Simulation summary

compound & case & theory & remark & result \\
\hline
the reaction CHCHCH* → C2H2* + CH* on Rh(100) & - & rev-vdW-DF2 & - & C–C distance at the transition state (breaking bond) 1.68 Å; absolute value of the transition-state imaginary frequency, frozen slab 335 cm⁻¹; net adsorbate charge at the transition state from Bader analysis -0.59 e; zero-point energy correction to the forward activation energy -0.11 eV \\
aqueous cleavage of the Si-O bond of SiF-O at a corner of the cube Si8O12, whose other corners bear H (a cluster model of SiO2) by HF & 3 added explicit waters, c(etchant) = 1 mol/L, along the associative path & PBE0-D3(BJ)/SMD//B3LYP-D4 & this method missed its lab check & ΔG of the reactant complex vs. separated reactants (25 °C) 31.3 kJ mol⁻¹; free energy of TS1 with respect to the isolated reactants at 25 °C (Si–F formation with 2 H transfers) 67.5 kJ mol⁻¹; G_rel of the 1st intermediate (adduct, T = 25 °C, referenced to separated reactants) 46.7 kJ mol⁻¹; ΔG‡(TS2, H transfer) measured from the separated reactants at 25 °C 55.8 kJ mol⁻¹; second-intermediate free energy referenced to the free reactants (adduct, 25 °C) 57.8 kJ mol⁻¹; TS3 free energy vs. free reactants (Si-O bond rupture, 25 °C) 60.2 kJ mol⁻¹ \\